Ag at the [-111] Σ13 (431) symmetric tilt grain boundary in bcc Mo (areal solute density 1/1.01 nm⁻²) was studied in RPBE (remark: only its sign in r2SCAN was checked against measurements), where its free-surface minus interface segregation energy per solute atom (Rice-Wang, negative = embrittling), with the solute at its as-cleaved surface site equals -1.02 eV.

Within RPBE, Mn at the Σ13 (510)[001] symmetric tilt grain boundary in fcc Cu (one solute atom per 0.98 nm²) (remark: only its sign in r2SCAN was checked against measurements) is found to have a free-surface minus interface segregation energy per solute atom (Rice-Wang, negative = embrittling), with the solute at its as-cleaved surface site of 0.46 eV.

Within RPBE, B at the (11-21)[1-100] symmetric tilt grain boundary in hcp Ru (one solute atom per 0.84 nm²) (remark: only its sign in r2SCAN was checked against measurements) is found to have an effect of solute on work of separation, per solute atom, Rice-Wang (positive = cohesion-enhancing, negative = embrittling), ground-state solute site on either fracture surface of -1.32 eV.